{"formula": "PtPd3", "sg": "I4/mmm", "xc": "r²SCAN", "cell volume per atom [Å^3/atom]": 15}
{"formula": "Ag2BeSiTe4", "sg": "I-42m", "xc": "PBEsol", "C44 [GPa]": 24.86, "VRH Poisson's ratio": 0.345, "longitudinal wave speed cL in a polycrystal [km s⁻¹]": 3.643, "transverse sound velocity vt of the polycrystalline aggregate [km s⁻¹]": 1.772, "elastic Debye temperature θD [K]": 196.7}
{"formula": "Al5PAsSb3", "sg": "Imm2", "xc": "evGW0@r2SCAN", "calculated smallest valence-to-conduction band gap at the same k-point [eV]": 1.746}
{"formula": "Sc3RhS6", "sg": "R-3", "xc": "PBEsol+DMFT", "maximum dynamically screened moment of a d shell in the paramagnetic state [μB]": 0.000, "largest instantaneous d-electron local moment [μB]": 1.170}
{"formula": "InCrAu2O4", "sg": "C2/m", "xc": "r²SCAN", "remark": "not the ground state", "bulk modulus K [GPa]": 158}
{"formula": "LiAg2NbS4", "sg": "P-42m", "xc": "optB88-vdW", "formation enthalpy [eV per atom]": -0.8}
{"formula": "AlLaLi2O4", "sg": "I-42m", "case": "under biaxial strain of +2.4% in the (110) plane, other dimensions fixed", "xc": "r²SCAN", "ΔE vs. the undeformed cell [meV per atom]": 10.04, "average in-plane stress (tensile positive) [GPa]": 5.603}
{"formula": "InGa2NSb2", "sg": "Imm2", "xc": "PET-MAD-S 1.6 (machine-learned potential)", "lowest zone-center optical phonon frequency (negative if imaginary) [1/cm]": 60.75}